First-principles data

We ran r2SCAN meta-GGA on a neutral In-site vacancy in In14Cd9GeS32 (R3m) (In-rich) and found that its energy of formation is 4.36 eV.
We ran r2SCAN meta-GGA on a neutral Ti-site vacancy in AlRu6Ti3Si2 (C2/m) (Ti-rich) and found that its energy of formation is 4.83 eV.
We ran HSE06+D3 on a neutral S-site vacancy in ScBiS3 (Pnma) (S-rich) and found that its energy of formation is 2.52 eV.
We ran r2SCAN meta-GGA on a neutral O-site vacancy in Ta2Ga2PbSr3O12 (R-3) (O-rich) and found that its energy of formation is 5.69 eV.
When a neutral Zr-site vacancy in Zr10Hf5YO29F (P1) (Zr-rich) is calculated with r2SCAN meta-GGA, the energy of formation is 1.24 eV.
We ran r2SCAN meta-GGA on a neutral O vacancy in PtTi7O16 (P-42m) (O-rich) and found that its energy of formation is 2.15 eV.
We ran r2SCAN meta-GGA on a neutral Pd vacancy in PdAl2 (Im-3m) (Pd-rich) and found that its energy of formation is 0.10 eV.
When a neutral O-site vacancy in Mn3BaO6 (C2/m) (O-rich) is calculated with r2SCAN meta-GGA, the energy of formation is 1.93 eV.
When a neutral O-site vacancy in KDyP2O7·2H2O (P21/c) (O-rich) is calculated with r2SCAN meta-GGA, the energy of formation is 3.11 eV.
When a neutral S-site vacancy in ScCuS2 (P3m1) (S-rich) is calculated with r2SCAN meta-GGA, the energy of formation is 3.31 eV.
We ran r²SCAN+rVV10 on a neutral In vacancy in InGaAs2 (Pna21) (In-rich) and found that its energy of formation is 3.56 eV.
We ran r2SCAN meta-GGA on a neutral N-site vacancy in GaNi3Mo6N2 (P21) (N-rich) and found that its energy of formation is 1.36 eV.
We ran r²SCAN+rVV10 on a neutral Te vacancy in Ca3Mg2As2Te2 (P-3m1) (Te-rich) and found that its energy of formation is 4.61 eV.
When a neutral Te-site vacancy in HgBa3Na2Po2Te2 (R-3m) (Te-rich) is calculated with r²SCAN+rVV10, the energy of formation is 3.81 eV.
When a neutral Cu-site vacancy in InMg2CuTe4 (I-42m) (Cu-rich) is calculated with r2SCAN meta-GGA, the energy of formation is 0.66 eV.
When a neutral N vacancy in VRe3N2 (P-6m2) (N-rich) is calculated with r2SCAN meta-GGA, the energy of formation is 2.43 eV.
When a neutral Te vacancy in Ba6Ca2As2Te5 (R-3m) (Te-rich) is calculated with r²SCAN+rVV10, the energy of formation is 4.44 eV.
We ran r2SCAN meta-GGA on a neutral N-site vacancy in B5C3N4 (R-3m) (N-rich) and found that its energy of formation is 6.41 eV.
We ran r2SCAN meta-GGA on a neutral O-site vacancy in Pa2BiK3O9 (Cmmm) (O-rich) and found that its energy of formation is 1.79 eV.
We ran r2SCAN meta-GGA on a neutral Pt-site vacancy in PtZr6Sb2 (P-62m) (Pt-rich) and found that its energy of formation is 3.74 eV.
We ran r2SCAN meta-GGA on a neutral O vacancy in cristobalite-type BAsO4 (I-4) (O-rich) and found that its energy of formation is 2.73 eV.
We ran r2SCAN meta-GGA on a neutral N vacancy in Zr8O2N3 (C2/m) (N-rich) and found that its energy of formation is 3.31 eV.
We ran r²SCAN+U on a neutral O-site vacancy in palmierite-type barium orthovanadate (O-rich) and found that its energy of formation is 5.50 eV.
When a neutral O-site vacancy in VPaO5 (Pma2) (O-rich) is calculated with r2SCAN meta-GGA, the energy of formation is 1.86 eV.